Calculated properties

Formula  Space group  Case  Functional  Result
HfZrO4  Pmmn  (100) surface, 5.3 Å film  LDA  average distance from each atom to its closest neighbor 2.070 Å; distance between the top and bottom atomic planes of the slab 3.670 Å; minimum interatomic distance 2.008 Å
Cu1 Ti2(100) surface  I4/mmm  d_slab = 5.8 Å  r2SCAN  average distance from each atom to its closest neighbor 2.679 Å; distance between the top and bottom atomic planes of the slab 4.306 Å; minimum interatomic distance 2.644 Å
Ca1 Mg2  -  slab cut parallel to the (10-10) plane, thickness ≈ 11 Å, Ba substituted for the outermost Ca  PBEsol  average distance from each atom to its closest neighbor 3.213 Å; thickness excluding van der Waals radii 9.824 Å; dNN between a substituted site and the rest of the film 3.584 Å
AgCuAl  I4mm  (100) surface, 4.7 Å film  PBE  average distance from each atom to its closest neighbor 2.594 Å; distance between the top and bottom atomic planes of the slab 3.361 Å; minimum interatomic distance 2.501 Å
Ce2 I2 Te1  R-3m  2D form, 2-layer slab  PBE+D3(BJ)  average distance from each atom to its closest neighbor 3.146 Å; thickness excluding van der Waals radii 18.62 Å; average layer-to-layer distance 10.94 Å
La1 O8 Si2 Ta1(100) surface  I-4m2  d_slab = 10.3 Å  PBEsol  average distance from each atom to its closest neighbor 1.732 Å; distance between the top and bottom atomic planes of the slab 9.248 Å; minimum interatomic distance 1.592 Å
Al1 In2 N1 P2(11-20) surface  P3m1  d_slab = 7.7 Å  r2SCAN  average distance from each atom to its closest neighbor 2.228 Å; distance between the top and bottom atomic planes of the slab 6.822 Å; minimum interatomic distance 2.080 Å
ZrPtSi  Pnma  (010) surface, 3.9 Å film  PBE  average distance from each atom to its closest neighbor 2.575 Å; distance between the top and bottom atomic planes of the slab 2.384 Å; minimum interatomic distance 2.493 Å
dititanium nitride(001) surface  I41/amd  d_slab = 4.4 Å  LDA  average distance from each atom to its closest neighbor 2.059 Å; distance between the top and bottom atomic planes of the slab 2.480 Å; minimum interatomic distance 2.055 Å
Cu4OSe  P-43m  (110) surface, 13.2 Å film  PBEsol  average distance from each atom to its closest neighbor 1.968 Å; distance between the top and bottom atomic planes of the slab 9.851 Å; minimum interatomic distance 1.846 Å
scheelite-type zirconium silicate(001) surface  -  d_slab = 5.3 Å  PBE  average distance from each atom to its closest neighbor 1.741 Å; distance between the top and bottom atomic planes of the slab 4.330 Å; minimum interatomic distance 1.668 Å
rhodium(111) surface  -  d_slab = 6.5 Å  PBEsol  average distance from each atom to its closest neighbor 2.628 Å; distance between the top and bottom atomic planes of the slab 4.253 Å; minimum interatomic distance 2.628 Å
Ge3 Ir1 La1(100) surface  I4mm  d_slab = 6.7 Å  PBE  average distance from each atom to its closest neighbor 2.595 Å; distance between the top and bottom atomic planes of the slab 4.748 Å; minimum interatomic distance 2.391 Å
Mo4Se5S3  Cm  sheet, 1 layer  r2SCAN+D3(BJ)  average distance from each atom to its closest neighbor 2.452 Å; thickness excluding van der Waals radii 3.413 Å; a 6.505 Å; b-axis lattice constant 11.26 Å
V2CP MAX phase  P63/mmc  (11-20) surface, 7.6 Å film  PBEsol  average distance from each atom to its closest neighbor 2.075 Å; distance between the top and bottom atomic planes of the slab 6.536 Å; minimum interatomic distance 1.951 Å
strontium hexaboride(311) surface  Pm-3m  d_slab = 6.3 Å  r2SCAN  average distance from each atom to its closest neighbor 1.834 Å; distance between the top and bottom atomic planes of the slab 5.517 Å; minimum interatomic distance 1.579 Å
Al2PAs  R3m  (11-20) surface, 5.9 Å film  PBEsol  average distance from each atom to its closest neighbor 2.380 Å; distance between the top and bottom atomic planes of the slab 4.513 Å; minimum interatomic distance 2.322 Å
Cd1 Ga2 Pd1 Sr1(110) surface  P4/nmm  d_slab = 4.4 Å  PBEsol  average distance from each atom to its closest neighbor 2.667 Å; distance between the top and bottom atomic planes of the slab 3.147 Å; minimum interatomic distance 2.486 Å
Ta2NbN3  P-62m  (10-10) surface, 4.5 Å film  PBEsol  average distance from each atom to its closest neighbor 2.003 Å; distance between the top and bottom atomic planes of the slab 3.427 Å; minimum interatomic distance 1.990 Å
Ag1 Hf1 Ti1(100) surface  I4mm  d_slab = 4.6 Å  PBEsol  average distance from each atom to its closest neighbor 2.736 Å; distance between the top and bottom atomic planes of the slab 3.560 Å; minimum interatomic distance 2.419 Å
Nb1 Ru2 Ti1(110) surface  P4/mmm  d_slab = 6.5 Å  PBEsol  average distance from each atom to its closest neighbor 2.622 Å; distance between the top and bottom atomic planes of the slab 4.516 Å; minimum interatomic distance 2.564 Å
rocksalt vanadium carbide(001) surface  -  d_slab = 4.1 Å  r2SCAN  average distance from each atom to its closest neighbor 1.993 Å; distance between the top and bottom atomic planes of the slab 2.122 Å; minimum interatomic distance 1.993 Å
Ce1 Hf1 N2  -  slab cut parallel to the (110) plane, approximately 7 Å thick, {100} in cubic notation, with lutetium replacing the outermost cerium  PBEsol  average distance from each atom to its closest neighbor 2.261 Å; thickness excluding van der Waals radii 4.773 Å; dNN between a substituted site and the rest of the film 2.309 Å
SiO2  -  (001) film, about 9 Å thick, with Se for the outermost O  PBEsol  average distance from each atom to its closest neighbor 1.681 Å; thickness excluding van der Waals radii 9.642 Å; dNN between a substituted site and the rest of the film 2.077 Å